| Crystal | Space group | System | Functional | Remark | Electron affinity χ [eV] |
|---|---|---|---|---|---|
| Cd4ZnS5 | Imm2 | (100) surface, 4.0 Å film | SG4 | - | 3.61 |
| KAg2PSe4 | I-42m | (100) surface, 13.7 Å film | HISS | - | 3.30 |
| Ga₂MgTe₄ | I-42m | (101) surface plane, 21.4 Å thick film | DFT-HSE06 | - | 4.25 |
| chalcopyrite GaAs₀.₅Sb₀.₅ | - | (110) surface plane, 4.2 Å thick film | DFT-r2SCAN | - | 3.75 |
| BaO₃Sr₂ | Immm | (100) surface plane, 7.4 Å thick film | HISS | - | 0.85 |
| CaF2 | Fm-3m | (311) surface, 16.3 Å film | DFT-HSE06 | - | 1.20 |
| NbS2Br2 | C2/m | sheet, 1 layer | rVV10 | - | 4.21 |
| I₂Mg₂Se | - | neutral selenium monovacancy in a sheet, 35-atom supercell | MS2 | - | 3.16 |
| Hf₂O₆Ti | P4₂/mnm | (001) surface plane, 18.7 Å thick film | r2SCAN+D3(BJ) | - | 1.95 |
| AgCdGaTe₃ | Cm | (010) surface plane, 8.9 Å thick film | HISS+SOC | - | 3.49 |
| PS₃Zn | R-3 | two-dimensional crystal, layer number N = 1 | rVV10 | - | 4.27 |
| AlCOY | P6₃mc | (11-20) surface plane, 8.6 Å thick film | DFT-HSE06 | - | 1.75 |
| SrPO3F | P21/c | (001) surface, 6.9 Å film | DFT-PBEsol | - | 1.88 |
| GeSSeSn | P2₁/m | two-dimensional crystal, layer count 2 | r2SCAN+rVV10 | - | 3.85 |
| F₂O₂U | - | hydrogen at the fluorine position in a sheet, 1 of 14 replaced | BEEF-vdW | - | 7.01 |
| ordered Cd₀.₂Zn₀.₈O | I-4 | (100) surface plane, 3.7 Å thick film | WC | - | 4.74 |
| PbSnSSe | Cm | (010) surface, 6.3 Å film | DFT-HSE06 | - | 3.76 |
| La₂O₇Si₂ | C2/m | (110) surface plane, 17.0 Å thick film | DFT-HSE06 | - | 1.08 |
| Hg₂STe₂Zn | P3m1 | (11-20) surface plane, 8.7 Å thick film | DFT-PBEsol | - | 4.33 |
| Ba₃Ge₂Mg | Ibam | (010) surface plane, 7.7 Å thick film | HISS | - | 1.64 |
| O₃VZn | P-1 | (001) surface plane, 5.0 Å thick film | r2SCAN+rVV10 | - | 4.26 |
| CaIMgSb | R-3m | two-dimensional crystal, layer number N = 1 | HSE06+D3 | - | 3.48 |
| Sb2OS2 | Cmc21 | (110) surface, 14.8 Å film | vdW-DF-cx | - | 4.00 |
| orthorhombic LaO₃Y | - | (001) surface plane, 11.7 Å thick film | r2SCAN+D3(BJ)-ATM | - | 1.52 |
| AsGa₄NP₂ | P3m1 | (11-20) surface plane, 9.3 Å thick film | r2SCAN+D3(BJ)+SOC | doubtful: the cells may differ in a second way, such as a distortion that only some of them made, so their differences needn't come from the stated change | 3.83 |
| RhSnTe | P21/c | (100) surface, 11.8 Å film | DFT-HSE06 | - | 4.78 |
| Ag₃PSe₄ | Pmn2₁ | (100) surface plane, 7.8 Å thick film | rVV10 | - | 4.24 |
| HgBr2 | P-3m1 | sheet, 3 layers | mBEEF | - | 5.25 |
| BrHK₂S | P2₁/m | (010) surface plane, 9.6 Å thick film | DFT-r2SCAN | - | 1.31 |
| AuLa₂OP₂ | C2/m | (110) surface plane, 8.0 Å thick film | DFT-PBEsol | - | 2.70 |
| Fr2NaAsBr6 | Fm-3m | (110) surface, 7.8 Å film | DFT-PBEsol | - | 3.25 |
| ordered CdS₀.₇₅Te₀.₂₅ | Cm | (010) surface plane, 8.5 Å thick film | DFT-PBEsol | - | 4.13 |